Calculated properties

| compound | case | method | remark | result |
|---|---|---|---|---|
| bare Ru(0001) | band of the bend of SiH bonded to three Ru (mixed with the antisymmetric stretch of H bonded to Ru and Si; symmetric stretch of H bonded to Ru and Si; the highest in wavenumber of 3 such; one mode per cell) at the reacting site before the step Cl* + SiH3* → SiH3Cl (earlier: SiH3Cl dissociates at its bond to Cl), 1.0 nm² cell | r2SCAN+rVV10 | not checked against measurements | out-of-plane IR intensity per cell 2.6 km/mol |
| low-cristobalite SiO2(101) (single-silanol coverage: 4.9 nm⁻²) | band of the Si-O stretch of OH bonded to Si (mixed with the bend of OH bonded to Si; motion of the slab's own bonds; 5 modes per cell) at the reacting site before the step O-H* + InMe3 → O-InMe2* + CH4, 1.6 nm² cell | rev-vdW-DF2 | not checked against measurements | out-of-plane IR intensity per cell 320 km/mol |
| (2×1)-O on Mo(110), 0.5 ML, threefold hollow adsorption | band of the C-H stretch of CH3 bonded to N (the higher in wavenumber of 2 such; one mode per cell) at the reacting site after the step SiMe3(NMe2) → SiMe3* + NMe2*, 1.1 nm² cell | PBEsol | not checked against measurements; the product may have lower forms | out-of-plane IR intensity per cell 9.4 km/mol |
| bare surface of amorphous InGaZnO4 | band of the Al-C stretch of CH3 bonded to Al (one mode per cell) at the reacting site before the step AlMe2* → AlMe* + Me* (earlier: AlMe3 monomer dissociates at its bond to Me), 1.2 nm² cell | rev-vdW-DF2 | not checked against measurements; one small patch, and a learned potential made the glass | out-of-plane IR intensity per cell 3.1 km/mol |
| Si(100)-(2×1), with one OH and one H on each dimer, and every OH on the same side of the row | band of the Si-O stretch of O bonded to Hf and Si (mixed with the antisymmetric Hf-O stretch of O bonded to Hf and Si; the lower in wavenumber of 2 such; one mode per cell) at the reacting site after the step O-H* + O-HfCl3* → (O)2HfCl2* + HCl (earlier: HfCl4 binds at O-H and loses Cl as HCl), 1.2 nm² cell | PBEsol | not checked against measurements; the product may have lower forms | out-of-plane IR intensity per cell 0.5 km/mol |
| β-Si3N4(0001) with 6.0 NH2/nm² and 6.0 NH/nm² | band of the symmetric N-H stretch of NH2 bonded to Si (one mode per cell) at the reacting site after the step N-H* + Hf(NMe2)4 → N-Hf(NMe2)3* + HNMe2, 1.5 nm² cell | PBEsol | not checked against measurements; the product may have lower forms; rough, from few k-points | sum of the two in-plane components of the infrared intensity per cell 14 km/mol |
| hydroxylated m-HfO2(001) surface at a bridging OH coverage of 7.6 nm⁻² | band of the antisymmetric Hf-O stretch of O bonded to three Hf (mixed with the Hf-O stretch of O bonded to two Hf; the 3rd highest in wavenumber of 3 such; one mode per cell) at the reacting site after the step O-H* + (O)2HfCl2* → (O)3HfCl* + HCl (earlier: HfCl4 binds at O-H and loses Cl as HCl, then the grafted group loses Cl as HCl to another O-H; one surface proton had also moved), 1.1 nm² cell | PBEsol | not checked against measurements; the product may have lower forms | out-of-plane IR intensity per cell 1.1 km/mol |
| zinc-blende ZnS(110) with 1 ML of H2S (one per surface Zn), one-third dissociated into SH and H | band of the bend of SH bonded to Zn (mixed with the bend of SH bonded to three Zn; one mode per cell), 1.2 nm² cell | r2SCAN+rVV10 | not checked against measurements | out-of-plane IR intensity per cell 4.9 km/mol |